Calculated properties

Crystal & Space group & Case & Method & Result \\
\hline
cubic ZnNi4Sc & F-43m & -0.75% (001) biaxial strain & PBEsol+DMFT & calculated band gap Eg 0.00 eV \\
Sn3Si & Imm2 & - & r2SCAN & a 4.434 Å; unit-cell edge length b 14.57 Å; unit cell dimension c 7.683 Å; density 5.141 g cm⁻³; mean NN distance 2.632 Å; minimum first-shell distance around Sn 2.644 Å \\